Compound & Space group & Case & Theory & Remark & ΔE$_{f}$ [eV atom⁻¹] \\
\hline
La2Ni3Au4 & Fmmm & - & hybrid DFT (HSE06) & - & -0.48 \\
Sc$_{3}$Ir$_{2}$Sn & P4/mmm, no. 123 & - & vdW-DF3-opt2 & doubtful: it includes the strain energy of another functional's geometry & -0.92 \\
Hf4SnS10 & C2/m & - & r2SCAN+D3(BJ) & - & -1.61 \\
Zr$_{3}$NbS$_{8}$ & R-3m, no. 166 & sheet, 1-layer & rVV10 & - & -1.44 \\
AlIn4GaSe6 & Cm & - & rev-vdW-DF2 & - & -0.53 \\
Ta$_{2}$AgF$_{12}$ & P-1, no. 2 & sheet, 1-layer & DFT-LDA & - & -3.06 \\
Mo$_{2}$O$_{3}$ & R-3c, no. 167 & - & hybrid DFT (HSE06) & doubtful: it includes the strain energy of another functional's geometry & -1.72 \\
Fr$_{4}$RbBr$_{5}$ & Immm, no. 71 & - & PET-MAD-S 1.6 (machine-learned potential) & doubtful: it relaxed to a cell whose proportions differ from the given one's by over 8% & -1.97 \\